Simulation summary

Q: What does HSE06 give for EuCO3 [Pnma]?
A: The MFP below which phonons contribute 50% of κ_lat at room temperature (HSE06, BTE) is 14.3 nm and the relative contribution of four-phonon processes to the scattering of heat-carrying modes at room temperature, from the Boltzmann transport equation with HSE06 is 12.8 %.